[r2SCAN meta-GGA] triclinic NaYP2S6 in P-1: 44 component of the elastic stiffness tensor in Voigt notation = 23.0 GPa, 55 component of the elastic stiffness tensor in Voigt notation = 14.7 GPa, 66 component of the elastic stiffness tensor in Voigt notation = 13.7 GPa, 14 component of the elastic stiffness tensor in Voigt notation = -3.4 GPa, 15 component of the elastic stiffness tensor in Voigt notation = 2.7 GPa, 16 component of the elastic stiffness tensor in Voigt notation = -2.1 GPa